At the r²SCAN level, an In atom (bonded to 7 O; to 6 O without the defect; 3.96 Å from the defect) at an O vacancy holding two H (charge 0; as two H on metals; the missing O was bonded to 2 Ga and 1 Zn; nearest metals Ga at 1.7 Å, Zn at 2.6 Å, Ga at 2.6 Å, Ga at 3.1 Å and Ga at 3.1 Å) in a-In–Ga–Zn–O with cation ratio In:Ga:Zn = 1:2:1 (remark: not checked against measurements; a learned potential made the glass; includes a lasting rearrangement of the glass; with the core hole its sign may differ) shows an initial-state contribution to the In 1s binding energy shift from the average over In atoms in the defect-free film of 0.63 eV and a ΔE<sub>B</sub>(In 1s, initial state) with respect to the same site in the defect-free cell of 0.78 eV.
According to LAK on r2SCAN geometries, CdTe (F-43m) with Na on 1.56% of the Cd sites (2.3×10²⁰ cm⁻³) (periodic array of neutral dopants, at the undoped r2SCAN+rVV10 lattice, no spin-orbit coupling) (remark: the same calculation in HSE06 missed its lab check) has a calculated energy gap change of the dopant-free host with an equal number of holes in a homogeneous neutralizing background of 0.003 eV, an optical band gap widening (undoped host, same hole concentration, jellium background) of 0.167 eV, a Drude effective mass of the pure host with as many valence-band holes on a homogeneous negative background of 0.605 m_0 and an unscreened plasma frequency ħω_p (undoped host, same hole density, compensating jellium) of 0.717 eV.